a free-standing (112) film of 7 cation layers cut from tetragonal (P42/nmc) Hf0.5Zr0.5O2, indexed on a 3.6 × 3.6 × 5.2 Å cell, Hf and Zr in alternate planes, bare
functional: one-shot HSE06 on r2SCAN+rVV10 orbitals and geometries
remark: not checked against measurements; it may have no barrier to the lower form; only metastable
γ_surf (mean of both faces): 1.5 J/m^2